Computed values

* [Ta(C2H3O2)(OH)5]⁻(aq), octahedral, singlet, ligand bound by 1 carboxyl O; ligand, in any protonation state: acetate: B3LYP-D4/C-PCM with no outer waters maximum harmonic vibrational wavenumber 3838 cm^-1
* α-quartz SiO2 (P3_221), Si vacancy next to an interstitial Li atom, charge -2, spin 1/2, about C1 symmetry, nucleus: O with 2 Si at 1.61 to 1.64 Å, 2.62 Å from the atom with the most spin: r2SCAN on HSE06 geometries (remark: HSE06, which gave the structure, may spread the hole too far) C_Q(¹⁷O) -5.29 MHz, net spin within the atom's Voronoi cell 0.015 electrons
* [WO2(OH)2(H2O)2](aq) + HF(aq) = [WO2F(OH)(H2O)2](aq) + H2O: r2SCAN-D4/SMD//B3LYP-D4 with no outer waters (remark: not checked against measurements, and ωB97M-V/SMD's mean absolute error on binding constants is 8.1 log units) logarithm of the equilibrium constant (log_10 K) at 25 °C 7.5
* wurtzite GaN with In on 33.3% of the cation sites, (0001) film at -2% biaxial strain, one quasi-random Ga32In16N48 cell: r2SCAN+rVV10 average QTAIM atomic charge of Ga 1.66 e, average QTAIM atomic charge of In 1.56 e, average QTAIM atomic charge of N -1.63 e
* monoclinic ZrO2 (P21/c), in-plane cell vectors of the polar phase's (011) plane scaled by -1% biaxial strain, own orientation of lowest energy: DFT-PBEsol (remark: not checked against measurements) ε_r^S (static, mean) 23.9, static permittivity normal to the film (at fixed strain, with its long axis at about 45° to the film's normal, its twofold axis in the film's plane and the normal within its acute angle) 21.2, orientationally averaged ε_∞ 5.30, smallest eigenvalue of the static ε_r tensor at zero strain change 18.0, intermediate principal static dielectric constant (strain-clamped) 25.0, largest eigenvalue of the static dielectric tensor at fixed strain 28.6
* a-InZnO (In:Zn = 1:1), H atom (neighbours Zn at 1.77 Å (which has 4 O), In at 1.84 Å (4 O); nearest O at 2.38 and 2.39 Å) at an O vacancy holding one H (charge 0; as H on metal; the missing O was bonded to 2 In and 2 Zn; nearest metals In at 2.0 Å, Zn at 2.1 Å, In at 2.2 Å, Zn at 2.3 Å and Zn at 3.0 Å): HSE06 on r2SCAN geometries (remark: not checked against measurements; a learned potential made the glass; it may ionize in a larger cell; this form is never the stable one in HSE06) isotropic hyperfine constant A_iso of ¹H 15.6 MHz, smallest-magnitude principal value of the ¹H hyperfine tensor 14.7 MHz, ¹H HFCC (intermediate-magnitude principal component) 15.1 MHz, ¹H A-tensor principal value (largest by absolute value) 17.1 MHz
* the aqueous equilibrium [In(H2O)6]³⁺ + NH3 ⇌ [In(NH3)(H2O)5]³⁺ + H2O: ωB97M-V/C-PCM//B3LYP-D4 with no outer waters (remark: the same calculation in ωB97M-V/SMD missed its lab check) decadic logarithm of the complexation constant at 25 °C 10.9
* Si0.5Ge0.5(100)-(2×1), with one H on each dimer atom, etch step (*Si)2(*SiH)GeH + HCl(g) → (*Si)2GeHCl + *SiH2 (HCl breaking the Ge-Si dimer bond), initial bond lengths at one Ge site: Ge–H 1.54 Å, Ge–Si 2.40, 2.41, 2.44 Å, cell area 1.22 nm²: RPBE//r2SCAN+rVV10 (remark: not checked against measurements; one random arrangement of the alloy) E_ads of the reactant prior to reaction (more negative = stronger binding) 0.08 eV, reaction energy from the separated reactants to the product -0.17 eV
* (0001)-oriented α-Al2O3 with a hydroxylated surface (15.3 bridging OH sites/nm²), band of the Al-O stretch of OH bonded to two Al (the lower in wavenumber of 2 such; 2 modes per cell) at the reacting site after the step O-H* + MoOCl4 → O-MoOCl3* + HCl, A_cell = 1.4 nm²: r2SCAN+rVV10 (remark: not checked against measurements; the product may have lower forms; less sure, as it couples to atoms that were held) out-of-plane IR intensity per cell 4.7 km/mol
* one Ru atom on free-standing graphene with a N-substituted C monovacancy (3 N atoms replacing the rim atoms), adatom at its adsorption site, supercell with 71 sheet atoms: r2SCAN+rVV10 φ on the metal-atom side 3.33 eV
* gaseous OsS2⁺, doublet, cation of: osmium disulfide: B2GP-PLYP-D3(BJ)//ωB97X-D3(BJ) (remark: spin-contaminated) E_elec(S = 3/2) − E_elec(S = 1/2) 0.30 eV
* D022-TiGa3 (I4/mmm), r2SCAN structure: HSE06 + Boltzmann transport with a constant mean free path (remark: the same calculation in r2SCAN missed its lab check) 295 K Hall concentration (unsigned, from the mean Hall coefficient) 2.80 ×10²² cm⁻³, μ_H/λ at 295 K (mean free path λ in nm) 1.54 cm²/(V s)